Computed values

compound  symmetry  theory  remark  result
ordered Al0.75Ga0.25Se2  P1  r2SCAN+D4  -  hole mass (harmonic mean over directions) 1.959 m_e
ordered K0.5Li0.5BeBi  P-3m1  PBEsol  -  hole mass (harmonic mean over directions) 0.131 m_e; elastic constant C11 90.82 GPa; elastic constant C12 20.70 GPa; elastic constant C13 11.44 GPa; elastic constant C33 46.57 GPa
ordered Ga0.5Al0.5BN2  R3m  LAK  -  hole mass (harmonic mean over directions) 0.654 m_e
LuAlCl6  C2  rVV10  doubtful  hole mass (harmonic mean over directions) 1.725 m_e
Cs4AuAgAs2  C2/m  AM05  -  hole mass (harmonic mean over directions) 0.989 m_e
B7N4P3  I-4m2  TASK  doubtful  hole mass (harmonic mean over directions) 0.311 m_e
CsBa2F5  I4/mmm  WC  -  hole mass (harmonic mean over directions) 3.836 m_e
Ca5As8  C2/m  PBEsol  -  hole mass (harmonic mean over directions) 0.241 m_e; shear modulus (Hill average) 31.21 GPa; Young's modulus (Hill average) 77.05 GPa; highest zone-centre vibration of the computed cell 263.3 cm⁻¹; Poisson's ratio (Hill average) 0.234; longitudinal speed of sound in a polycrystal 4.663 km/s
Y2B2O4SeS  Cm  r2SCAN+D3(BJ)  doubtful  hole mass (harmonic mean over directions) 0.815 m_e
RbCsSc2Te4  P-6m2  LDA  -  hole mass (harmonic mean over directions) 0.307 m_e; shear modulus (Hill average) 21.14 GPa; Young's modulus (Hill average) 53.15 GPa; elastic constant C11 59.60 GPa; elastic constant C12 23.16 GPa
Ca3MgC8  Immm  AM05  doubtful  hole mass (harmonic mean over directions) 1.382 m_e
SbGaSSe2  R3m  r2SCAN+D3(BJ)  doubtful  hole mass (harmonic mean over directions) 0.833 m_e
MgGeS2  R-3m  GLLB-SC  -  hole mass (harmonic mean over directions) 0.639 m_e
SrVP2O8  C2/m  r2SCAN+D3(BJ)-ATM  doubtful  hole mass (harmonic mean over directions) 3.180 m_e
CsNa2BN2  I4/mmm  rev-vdW-DF2  -  hole mass (harmonic mean over directions) 2.779 m_e; shear modulus (Hill average) 22.22 GPa; Young's modulus (Hill average) 56.95 GPa; elastic constant C11 73.87 GPa; elastic constant C12 31.23 GPa
Ga2BP3  P3m1  PBEsol  -  hole mass (harmonic mean over directions) 0.241 m_e; shear modulus (Hill average) 65.11 GPa; Young's modulus (Hill average) 160.8 GPa; elastic constant C11 183.7 GPa; elastic constant C12 54.75 GPa